{"compound": "monoclinic RhAgTe4", "space_group": "P2_1/c, no. 14", "system": "slab: large", "method": "RPBE", "RPBE adsorption energy difference (OH minus OOH) [eV]": -3.125}
{"compound": "CaPd3Au2", "space_group": "P6/mmm", "method": "RPBE", "RPBE adsorption energy difference (OH minus OOH) [eV]": -3.374}
{"compound": "rhombohedral Pd20Te7", "space_group": "R-3, no. 148", "method": "RPBE", "RPBE adsorption energy difference (OH minus OOH) [eV]": -3.31}